Y3WN5 in P63mc / r2SCAN / computed electronic band gap 1.8 eV